When Al4W2NbTa2 in C2/m is calculated with PET-OMAD-S (machine-learned potential) (remark: without LO-TO splitting), the maximum zone-center phonon frequency (no LO-TO splitting) is 359 cm^-1.

When C6H16Al2Cl4N2 in P-1 is calculated with HSE06+D3(BJ), the calculated Eg^dir is 7.228 eV and the directional harmonic mean hole mass ⟨1/mh*⟩⁻¹ is 2.804 mₑ.